First-principles data

We ran DFT (r2SCAN) on Au1 Nb1 (P2$_{1}$/m) and found that its average Nb-site bond length (12 nearest neighbors) is 2.935 Å.

When Au4 Nb1 (C2/m) is calculated with DFT-PBEsol, the average Nb-site bond length (12 nearest neighbors) is 2.873 Å.